Computed values

added V atom in a-W₃₆Si₁₄N₅₀, relaxed from the largest voids, site-averaged; r²SCAN (remark: a learned potential made the glass); QB(V), relaxed site 1.46 e; Bader atomic volume of V in the relaxed resting position 10.5 Å^3; on-site magnetic moment of vanadium in its relaxed configuration 1.40 μB; first-neighbour distance of the V atom at its local energy minimum 1.97 Å
hydroxylated α-cristobalite SiO₂(101) (single silanols, 4.9 OH/nm²), reaction Al-O-H* + SiCl4 → Al-O-SiCl3* + HCl (next cycle's ligand exchange; following O-H* + AlMe3 → O-AlMe2* + CH4 and then O-AlMe2* + H2O → O-AlMe(OH)* + CH4 and then O-AlMe(OH)* + H2O → O-Al(OH)2* + CH4; the grafted Al is bonded to one O and one OH of the surface), periodic cell with a 1.63 nm² cross section; transition-state theory on r2SCAN+rVV10 (remark: this method missed its lab check on barriers; a barrierless path may exist; the starting surface has a lower form); base-10 logarithm of the forward reaction rate (s⁻¹ per vacant site) for the gaseous reactant at 1 Torr and 100 °C 2.5; base-10 logarithm of the forward reaction rate (s⁻¹ per vacant site) for the gaseous reactant at 1 Torr and 200 °C 2.1; base-10 logarithm of the forward reaction rate (s⁻¹ per vacant site) for the gaseous reactant at 1 Torr and 300 °C 2.0; base-10 logarithm of the forward reaction rate (s⁻¹ per vacant site) for the gaseous reactant at 1 Torr and 400 °C 1.8; common logarithm of the rate coefficient in s⁻¹ for reaction from the adsorbed state at T = 100 °C 7.3; common logarithm of the rate coefficient in s⁻¹ for reaction from the adsorbed state at T = 200 °C 8.2
Y,F-codoped t-Hf₀.₅Zr₀.₅O₂ (P42/nmc) with 3.12% Y on the cation sublattice and 1.56% F on the anion sublattice, stress-free, Zr₁₆Hf₁₅YO₆₃F SQS supercell, one configuration; LDA (remark: the same calculation in r2SCAN+rVV10 missed its lab check; functionals disagree widely); orientationally averaged static dielectric constant, clamped cell 45.9; lowest principal clamped static permittivity ε^S 19.6; intermediate principal static dielectric constant at constant strain 57.8; largest principal low-frequency dielectric constant, clamped (fixed strain) 60.3
polar orthorhombic (Pca21) Hf₀.₅Zr₀.₅O₂ with Sr on 3.12% of the cation sites and compensating vacancies on 1.56% of the O sites, (111)-oriented film at +2% epitaxial strain, biaxial, one Zr₁₆Hf₁₅SrO₆₃ special quasirandom structure, uniform switching in which polar layers become spacers and vice versa; r²SCAN (remark: not checked against measurements; another path to the same state is lower); ΔEsw (switching barrier) 48.4 meV per formula unit
(V_O + 2H) defect near the interface of amorphous HfO₂ with a WS₂ monolayer, distance from interface 1 into the amorphous HfO₂: 1.1 Å; HSE06+D3(BJ) (remark: one site in one model; not checked against measurements); total binding energy with respect to 2 isolated H atoms (positive = stable), with the charge state held at +1 4.39 eV
amorphous Ga-Zn oxide (Ga:Zn = 1:2), Zn atom (bonded to 4 O at 1.88 to 2.26 Å), defect-free, quenched sample 5; HSE06 on r2SCAN geometries (remark: such values missed their lab check; a learned potential made the glass); QCC C_Q for Zn-67 37.7 MHz
near-interface O vacancy in a-Al₂O₃/β-Ga₂O₃(2̄01), distance from interface 1 into the amorphous Al₂O₃: 1.4 Å; r²SCAN (remark: one site in one model; a lower structure may be missing; the same calculation in HSE06 missed its lab check); charge transition level (CTL) +2/0 with the β-Ga₂O₃ VBM set to zero 2.95 eV
gas-phase dissociative ionization e⁻ + RhCp(CO)(NCMe) → RhCp(NCMe)⁺ (rearranged) + CO + 2 e⁻, NCMe: acetonitrile; B2GP-PLYP-D3(BJ)//ωB97X-D3(BJ) (remark: not checked against measurements); thermodynamic threshold energy at 0 K 8.04 eV